SevenNet-l3i5 (machine-learned potential) gives ordered Zr0.5Ti0.5C (P4/mmm, No. 123) a ΔE_f of -0.78 eV atom⁻¹. GGA-PBEsol predicts that ordered Zr0.125Ti0.875Si (Pmmm, No. 47) has a mass per unit volume of 4.631 g/cm3, an average nearest-neighbour interatomic distance of 2.628 angstrom, a unit cell dimension a of 3.652 angstrom, a length of lattice vector b of 7.626 angstrom, a c lattice constant of 8.381 angstrom and a mean Zr-site bond distance (CN = 12) of 2.806 angstrom. GFN1-xTB (tight binding) gives ordered Sn0.2Si0.8C (I-4m2, No. 119) a C13 of 134.3 GPa, a C33 of 298.2 GPa, a C44 of 142.0 GPa, a VRH Poisson's ratio of 0.247, a theoretical Vickers hardness (H_v, empirical model) of 18.07 GPa and a polycrystalline longitudinal sound velocity of 9.263 km s⁻¹. r²SCAN gives ordered In0.5Ga0.5N (P3m1, No. 156) (+0.75% (0001) biaxial strain) (remark: without LO-TO splitting) a highest-frequency Γ mode without LO–TO splitting of 654 cm⁻¹.